r²SCAN gives ZrNiIrZn [#119] a mean net atomic charge of Zr from Bader analysis of 1.68 e, a mean net atomic charge of Ni from Bader analysis of -0.37 e, a mean net atomic charge of Ir from Bader analysis of -1.49 e and a mean net atomic charge of Zn from Bader analysis of 0.18 e.